Simulation summary

* BCaMgNi₃ [No. 191]: r2SCAN shortest Ni–B distance 2.00 Å, shortest Mg–Ni distance 2.64 Å, shortest Ca–Ni distance 2.93 Å, shortest Ca–Mg distance 3.03 Å
* CoGaO₆Te [No. 15]: HSE06 max abs(m) in Co atomic spheres 3.17 μB
* PPdSr [No. 26]: r2SCAN theoretical direct band gap 0.12 eV
* AgLa₃SiTe₇ [No. 173]: r²SCAN+rVV10 theoretical minimum direct band gap with spin-orbit coupling 1.13 eV
* BGeNi₄ [No. 15]: r2SCAN (remark: elastically unstable) density ρ 8.57 g/cm3
* ordered Zr₀.₈Ti₀.₂ [No. 72]: r2SCAN average Bader charge of Zr 0.04 e, average Bader charge of Ti -0.18 e
* C₂IKN₂ [No. 12]: r²SCAN+rVV10 volume 23.7 Å³/atom
* Ag₂O₁₁Te₄ [No. 2]: r2SCAN volume 13.2 Å³/atom
* NaCmBr₄ [No. 2]: r²SCAN+rVV10 conduction-band density-of-states effective mass 24 m0, effective density of states for electrons at T = 300 K 2.9e+21 cm⁻³, energy offset of the next same-spin conduction band 0.04 eV, effective mass (holes) 3.8 m0, effective hole mass for density of states calculations 4.2 m0, Nv at 300 K 2.2e+20 cm⁻³
* Au₄Sb₃SnSr₂ [No. 115]: r²SCAN+rVV10 imaginary part of the interband dielectric function at 3 eV 14, imaginary part of the interband dielectric function at 5 eV 6.1
* Ir₂LaSbSn [No. 129]: r2SCAN n(La 5d) per atom summed over filled states 2.1, La 5d-band center vs. EF (occupied states) -2.66 eV, n(La 4f) per atom summed over filled states 0.2, La 4f-band center vs. EF (occupied states) -1.84 eV, n(Ir 5d) per atom summed over filled states 8.2, Ir 5d-band center vs. EF (occupied states) -2.87 eV
* MnOF [C2/m]: r²SCAN+U elastic constant C11 148 GPa, elastic constant C12 13.3 GPa, elastic constant C13 73.3 GPa, elastic constant C22 446 GPa, elastic constant C23 108 GPa, elastic constant C33 290 GPa
* CLa₂MnZn [No. 123]: r2SCAN spectral reflectance R(λ) at 450 nm 48 %, spectral reflectance R(λ) at 550 nm 51 %, spectral reflectance R(λ) at 633 nm 55 %, spectral reflectance R(λ) at 650 nm 55 %
* Rh₄ScSn₆ [No. 121]: r2SCAN PDOS(EF) of scandium 3d orbitals per eV per atom of Sc 1.07, PDOS(EF) of rhodium 4d orbitals per eV per atom of Rh 0.48, PDOS(EF) of tin 5s orbitals per eV per atom of Sn 0.030, PDOS(EF) of tin 5p orbitals per eV per atom of Sn 0.30
* C₁₃H₁₈N₂O [No. 4]: r²SCAN+rVV10 ratio of bulk modulus to shear modulus 2.28, speed of sound (longitudinal) 3.74 km/s, S-wave velocity VS 1.97 km/s, mean sound velocity vm 2.20 km/s, θ_Debye 321 K, κph,min 1.0 W/(m·K)
* ordered BaAgSb₀.₅As₀.₅ [No. 187]: r²SCAN+rVV10 formation energy -0.92 eV/atom
* CrInO₆Te [No. 163]: r²SCAN+U average volume of indium atoms by Bader partitioning 11.8 Å3, average volume of chromium atoms by Bader partitioning 7.6 Å3, average volume of tellurium atoms by Bader partitioning 8.4 Å3, average volume of oxygen atoms by Bader partitioning 12.5 Å3
* CeK₃Pu₂Se₆ [No. 12]: r²SCAN+rVV10 shifted to the HSE06 gap zero-frequency electronic refractive index 2.17, high-frequency dielectric constant 4.71, n at 589 nm 2.28, zero-frequency electronic birefringence Δn(0) 0.194, birefringence value (Δn) at λ = 589 nm 0.284, direct absorption edge (α = 1 μm⁻¹) 2.29 eV
* AmCr₂O₁₄P₄ [No. 2]: r²SCAN+U average Bader charge of Cr 1.99 e, average Bader charge of Am 1.75 e, average Bader charge of P 3.88 e, average Bader charge of O -1.52 e
* CoK₂O₄Rb [No. 121]: r²SCAN+U shifted to the HSE06 gap zero-frequency electronic refractive index 1.91, high-frequency dielectric constant 3.64, n at 589 nm 2.14, zero-frequency electronic birefringence Δn(0) 0.241, birefringence value (Δn) at λ = 589 nm 0.395, direct absorption edge (α = 1 μm⁻¹) 2.40 eV
* Ce3NiPt2InSn2 [Amm2]: r2SCAN N(EF) including spin-orbit coupling 1.19 per eV per atom
* beta-Mo₂NdO₈Rb: r²SCAN shifted to the HSE06 gap na(589 nm) 1.96, refractive index along the b axis at 589 nm 1.96, real part of the refractive index for E ∥ c at 589 nm 1.94
* Mn₄Si₂Zr [No. 136]: r2SCAN largest sphere-integrated spin magnetisation 2.83 μB, avg. spin splitting (VBM − 1 eV to VBM) 0.072 eV, splitting between spin-up and spin-down bands averaged over the bottom 1 eV of empty states 0.064 eV, max. current spin polarization P_max 20 %, energy difference E_non-AM − EAM between the most stable non-altermagnetic and altermagnetic orders 13 meV per magnetic atom
* Ba3BeON2 [P4/mmm]: r²SCAN shifted to the HSE06 gap theoretical onset energy in excess of the band gap Eg 0.05 eV, direct absorption edge (α = 10 μm⁻¹) 3.09 eV, linear absorption coefficient (direct transitions, 589 nm) 4.6 per μm, photovoltaic efficiency limit of a 0.5 μm film from direct optical transitions 30.1 %
* Mn₂Ni₉W [No. 123]: r2SCAN n(W 5d) per atom summed over filled states 5.1, W 5d-band center vs. EF (occupied states) -3.93 eV, n(Mn 3d) per atom summed over filled states 5.7, Mn 3d-band center vs. EF (occupied states) -2.70 eV, n(Ni 3d) per atom summed over filled states 8.8, Ni 3d-band center vs. EF (occupied states) -2.33 eV
* YHfAu4 [P4/mmm]: r2SCAN elastic constant C11 172 GPa, elastic constant C12 128 GPa, elastic constant C13 102 GPa, elastic constant C33 250 GPa, elastic constant C44 53.0 GPa, elastic constant C66 90.7 GPa
* lithium orthovanadate [No. 62]: r2SCAN n(V 3d) per atom summed over filled states 2.9, mean energy of the filled vanadium 3d states measured from the valence band edge -2.68 eV, n(O 2p) per atom summed over filled states 5.0, mean energy of the filled oxygen 2p states measured from the valence band edge -1.57 eV
* Ag₂In₃Ti₃ [No. 71]: r2SCAN ρ × λ (worst axis) 53.0 ×10⁻¹⁶ Ω m²
* AgIn₃Sb₂Te₂ [No. 115]: r²SCAN+rVV10 ratio of bulk modulus to shear modulus 2.61, speed of sound (longitudinal) 3.42 km/s, S-wave velocity VS 1.72 km/s, mean sound velocity vm 1.93 km/s, θ_Debye 178 K, κph,min 0.36 W/(m·K)
* CoIr₂Ti₃ [No. 123]: r2SCAN total magnetic moment per atom 0.13 Bohr magnetons per atom
* BeSe₂Zn [No. 31]: r2SCAN rigidity modulus 39.6 GPa, Young's modulus 100 GPa, ν 0.27, density ρ 4.85 g/cm3, B 71.0 GPa, universal elastic anisotropy (AU) 0.19
* HfMg₂Pd₉ [No. 123]: r2SCAN N(EF) including spin-orbit coupling 0.81 per eV per atom